cubic VFeSb, (111) facet, Sb termination above Fe | r²SCAN | work function Φ 4.90 eV